DFT results

hcp Au (space group P63/mmc) (-0.8% biaxial strain in the (11-20) plane) was studied in PBE+D3 (remark: doubtful), where its strain energy E$_{s}$ equals -0.412 meV/atom. Within PBEsol, a sheet of In2Ga2Se3Te (+0.75% biaxial strain in its plane) is found to have a strain energy E$_{s}$ of 0.428 meV/atom. Mn$_{4}$O$_{3}$S$_{3}$ (space group R32, rhombohedral) (+3% biaxial strain in the (0001) plane, other dimensions held) was studied in PBE (remark: doubtful), where its strain energy E$_{s}$ equals 13.55 meV/atom. Within MACE-MPA-0 (machine-learned potential), InGaNSb (space group R3m, rhombohedral) (+1% biaxial strain in the (0001) plane) is found to have a strain energy E$_{s}$ of 1.243 meV/atom and a mean biaxial stress (tension positive) of 0.902 GPa. Within GFN1-xTB (tight binding), SnSi$_{5}$C$_{6}$ (space group P3m1, trigonal) (+4.5% uniaxial strain along [0001]) is found to have a strain energy E$_{s}$ of 27.56 meV/atom and a uniaxial stress (tension positive) of 16.55 GPa. ZrTiO$_{4}$ (zirconium titanate) (space group P2/c, monoclinic) (+2.4% biaxial strain in the (001) plane, other dimensions held) was studied in PBEsol, where its strain energy E$_{s}$ equals 19.37 meV/atom and its mean biaxial stress (tension positive) equals 9.941 GPa. Within PET-MAD-S 1.6 (machine-learned potential), Li$_{7}$TaO$_{6}$ (space group R3, rhombohedral) (+1.5% uniaxial strain along [0001]) is found to have a strain energy E$_{s}$ of 0.958 meV/atom and a uniaxial stress (tension positive) of 2.253 GPa. Within r2SCAN, Ba$_{2}$PbSnO$_{6}$ (space group P4/mmm, tetragonal) (+1% biaxial strain in the (001) plane) is found to have a strain energy E$_{s}$ of 2.349 meV/atom and a mean biaxial stress (tension positive) of 2.783 GPa. Within PBEsol, Na$_{2}$PO$_{8}$Cl (space group P3, trigonal) (+3% uniaxial strain along [0001], other dimensions held) is found to have a strain energy E$_{s}$ of 1.138 meV/atom and a uniaxial stress (tension positive) of 0.575 GPa. Within GFN1-xTB (tight binding), CuPt-ordered GaAlAs2 (space group R3m) (+1.5% uniaxial strain along [0001]) is found to have a strain energy E$_{s}$ of 1.505 meV/atom and a uniaxial stress (tension positive) of 1.398 GPa. Within PET-OMAD-S (machine-learned potential), WMoSi$_{4}$ (space group Cmmm, orthorhombic) (-3% biaxial strain in the (100) plane) is found to have a strain energy E$_{s}$ of 43.85 meV/atom and a mean biaxial stress (tension positive) of -19.02 GPa. Within r2SCAN, In$_{2}$AlAs$_{2}$Sb (space group Imm2, orthorhombic) (+2.4% uniaxial strain along [001]) is found to have a strain energy E$_{s}$ of 2.853 meV/atom and a uniaxial stress (tension positive) of 1.366 GPa.